According to r2SCAN meta-GGA, an O atom (bonded to 2 In and 1 Zn; 2.89 Å from the defect) at an O vacancy holding one H (charge +1; as H on metal; the missing O was bonded to 4 In; nearest metals In at 1.9 Å, In at 2.4 Å, In at 2.4 Å, In at 2.8 Å and Zn at 3.5 Å) in amorphous indium zinc oxide with an atomic In:Zn ratio of 2:1 (remark: not checked against measurements; a learned potential made the glass; without the cell's charged background, about 0.2 eV higher per unit of positive charge; with the core hole its sign may differ) has an O 1s binding energy shift in the initial-state approximation, relative to the O mean in the pristine film of -0.18 eV and an initial-state contribution to the O 1s binding energy shift, referenced to the same atom with no defect present of 0.00 eV.